According to ωB97M-V//ωB97X-D3(BJ), the gas-phase dissociative electron attachment e⁻ + GeH(GeH3) → GeH + GeH3⁻ (remark: not checked against measurements) has a thermochemical threshold energy at 0 K of 0.64 eV.
At the B2GP-PLYP-D3(BJ)//ωB97X-D3(BJ) level, the gas-phase ion-pair formation e⁻ + RhCp(C4H6) → RhCp⁻ + 1,3-C4H6⁺ + e⁻ (ligand: butadiene) (remark: not checked against measurements) shows a thermochemical threshold energy at 0 K of 11.94 eV.
According to B2GP-PLYP-D3(BJ)//ωB97X-D3(BJ), the gas-phase dissociative ionization e⁻ + IrCp(CO)(OH2) → IrCp(CO)⁺ + H2O + 2 e⁻ (remark: not checked against measurements) has a thermochemical threshold energy at 0 K of 7.88 eV.
At the PBE0-D3(BJ)//ωB97X-D3(BJ) level, dissociative electron attachment to gas-phase YBr$_{2}$(NH$_{2}$) yielding Br⁻ and YBr(NH$_{2}$) (remark: not checked against measurements) shows a thermochemical threshold energy at 0 K of 1.44 eV.